Simulation summary

Crystal	Space group	Functional	Energy of mixing ΔE_mix (reference states: BeZnPb₂P₂As₂ and BeZnPb₂Sb₂As₂, both in space group P1) [meV/atom]
triclinic BeZnPb₂SbPAs₂	P1	HSE06	12.99